Calculations on a-Sn-Zn-O (Sn:Zn = 2:1) containing an H_i defect (charge -1, with H bonded to Sn at 1.72 Å, and 2.48 Å from the nearest O) with DFT-r2SCAN (remark: a learned potential made the glass; this method's wavenumbers just missed their lab check) yield an ω_max of H (harmonic) of 1891 cm-1 and a net Bader charge of H of -0.33 e.

With DFT-r2SCAN, we obtain for an O vacancy holding one H in amorphous In-Y oxide (In:Y = 5:1) (charge +1, with H bonded to In at 1.95 Å, Y at 2.37 Å, In at 2.40 Å, Y at 2.54 Å, and 2.53 Å from the nearest O) (remark: a learned potential made the glass; this method's wavenumbers just missed their lab check) an ω_max of H (harmonic) of 1145 cm-1 and a net Bader charge of H of -0.56 e.

Calculations on one H atom captured in an O vacancy in a-InGaSnO_x (In:Ga:Sn = 4:1:1) (charge -1, with H bonded to In at 1.84 Å, In at 2.13 Å, and 2.65 Å from the nearest O) with DFT-r2SCAN (remark: a learned potential made the glass; this method's wavenumbers just missed their lab check) yield an ω_max of H (harmonic) of 1426 cm-1 and a net Bader charge of H of -0.46 e.

Calculations on the V_O+H complex in a-InSiO with In:Si = 14:1 (charge +1, with H bonded to In at 1.84 Å, In at 2.08 Å, and 2.61 Å from the nearest O) with DFT-r2SCAN (remark: a learned potential made the glass; this method's wavenumbers just missed their lab check) yield an ω_max of H (harmonic) of 1446 cm-1 and a net Bader charge of H of -0.47 e.

Calculations on the V_O+H complex in a-InTiO with In:Ti = 5:1 (charge -1, with H bonded to In at 1.87 Å, In at 1.89 Å, and 2.37 Å from the nearest O) with DFT-r2SCAN (remark: a learned potential made the glass; this method's wavenumbers just missed their lab check) yield an ω_max of H (harmonic) of 1454 cm-1 and a net Bader charge of H of -0.46 e.

Calculations on one H atom captured in an O vacancy in a-InGaZnO_x (In:Ga:Zn = 3:1:1) (charge -1, with H bonded to Ga at 1.79 Å, In at 1.80 Å, and 2.50 Å from the nearest O) with DFT-r2SCAN (remark: a learned potential made the glass; this method's wavenumbers just missed their lab check) yield an ω_max of H (harmonic) of 1629 cm-1 and a net Bader charge of H of -0.44 e.

Calculations on H interstitial in amorphous In-Sn-Zn-O (In:Sn:Zn = 3:1:2) (charge -1, with H bonded to Sn at 1.80 Å, In at 2.07 Å, and 2.47 Å from the nearest O) with DFT-r2SCAN (remark: a learned potential made the glass; this method's wavenumbers just missed their lab check) yield an ω_max of H (harmonic) of 1571 cm-1 and a net Bader charge of H of -0.42 e.

With DFT-r2SCAN, we obtain for H interstitial in amorphous In-Sn-Zn-O (In:Sn:Zn = 1:1:1) (charge -1, with H bonded to Zn at 1.62 Å, Zn at 1.83 Å, and 2.54 Å from the nearest O) (remark: a learned potential made the glass; this method's wavenumbers just missed their lab check) an ω_max of H (harmonic) of 1661 cm-1 and a net Bader charge of H of -0.44 e.

With DFT-r2SCAN, we obtain for a-In-Sn-O (In:Sn = 1:1) containing an H_i defect (charge -1, with H bonded to Sn at 1.83 Å, In at 2.05 Å, and 2.57 Å from the nearest O) (remark: a learned potential made the glass; this method's wavenumbers just missed their lab check) an ω_max of H (harmonic) of 1568 cm-1 and a net Bader charge of H of -0.44 e.

With DFT-r2SCAN, we obtain for one H atom captured in an O vacancy in a-InSiZnO_x (In:Si:Zn = 3:1:2) (charge +1, with H bonded to In at 1.73 Å, and 2.48 Å from the nearest O) (remark: a learned potential made the glass; this method's wavenumbers just missed their lab check) an ω_max of H (harmonic) of 1807 cm-1 and a net Bader charge of H of -0.37 e.